Simulation summary

With r2SCAN, we obtain for LuYO₄ [Cm] (remark: doubtful) an electron effective mass of 4.79 m_0.
With MACE-MPA-0+D3(BJ) (machine-learned potential), we obtain for CsPbAlCl6 [P312] a formation energy from the elements of -1.73 eV per atom.
Calculations on NiGe [Pm3̄m] with r2SCAN yield a lattice constant a of 2.936 Å, a ρ_calc of 8.619 g/cc, a mean NN distance of 2.542 Å and an average nearest-neighbor distance around Ge (CN = 8) of 2.542 Å.
With r2SCAN, we obtain for Ga₂AlAsSb₂ [P3m1] (at the lattice parameters of Ga₂AlPSb₂) a mean NN distance of 2.530 Å and a mean distance between the arsenic site and the 4 closest atoms of 2.503 Å.
Calculations on Pt₃Cd₂Cu [P3̄m1] with PBEsol yield a bulk modulus of 185 GPa.
Calculations on InGa3P2As2 [P3m1] with optB88-vdW yield a mean atomic volume of 24.0 Å3/atom.
Calculations on LaTiNi₂ [Amm2] with HSE06 yield a formation energy from the elements of -0.13 eV per atom.
Calculations on CaYPS [R3m] with revPBE0 yield a calculated minimum direct band gap of 2.712 eV.
Calculations on Sn2S3Se [Pmn21] with SCAN+rVV10 yield a formation energy from the elements of -0.47 eV per atom.
With optB86b-vdW, we obtain for Ni4NbWAl6 [C2/m] (remark: doubtful: it includes the strain energy of another functional's geometry) a formation energy from the elements of -0.36 eV per atom.
Calculations on PbTiS₃ [P4mm] with GW (G₀W₀@HSE06) yield a calculated Eg of 1.53 eV.
Calculations on cotunnite-type PbBr₂ [Pnma] with r2SCAN yield a Debye temperature from elastic wave velocities of 115.5 K.
Calculations on Hg3ZnSTe3 [R3m] with MACE-MPA-0 (machine-learned potential) yield a bulk modulus of 39 GPa.
With r2SCAN, we obtain for MgCd₂HgSe₄ [Pmm2] a lattice constant a of 4.321 Å, a b-axis length of 8.608 Å, a c of 6.095 Å, a ρ_calc of 5.608 g/cc and a mean NN distance of 2.618 Å.
Calculations on Ta5TiCN5 [P3m1] with r2SCAN yield a mean atomic volume of 10.7 Å3/atom.
With PBEsol, we obtain for SrPbAs [Cmcm] a formation energy from the elements of -0.58 eV per atom.
With PET-OMat-S (machine-learned potential), we obtain for Ba₂CuAl [R3m] an elastic stiffness c11 of 12.12 GPa, an elastic stiffness c12 of 8.12 GPa, an elastic stiffness c13 of -0.03 GPa, an elastic stiffness c33 of 0.78 GPa and an elastic stiffness c44 of -0.68 GPa.
With PBEsol, we obtain for Na2ThP2 [P-3m1] (remark: without LO-TO splitting) a highest-frequency Γ mode without LO–TO splitting of 259 1/cm.
With rSCAN, we obtain for YSi [P2₁/m] a N(E) within ~0.4 eV of EF of 0.503 states/eV per atom.
Calculations on TiGeN₂O [Cc] with CAM-B3LYP+SOC (remark: without LO-TO splitting) yield a highest-frequency Γ mode without LO–TO splitting of 929 1/cm.
With r2SCAN, we obtain for Rb₂AsOF₅ [I4mm] ((110) in-plane biaxial strain of +0.5%) an E_strain of 0.078 meV per atom and an average in-plane stress (σxx + σyy)/2 (tensile > 0) of 0.146 GPa.
Calculations on FeS [P6₃/mmc] with SCAN+rVV10 yield a N(E) within ~0.2 eV of EF of 0.662 states/eV per atom.
Calculations on SrHgC₂O₆ [R3̄] with HSE06 yield a mean atomic volume of 13.5 Å3/atom.
Calculations on Ba₂Ag [R3̄m] with r2SCAN yield a ρ_calc of 4.054 g/cc, a mean NN distance of 3.353 Å, a lattice constant a of 4.858 Å and a mean distance between the silver site and the 6 closest atoms of 3.353 Å.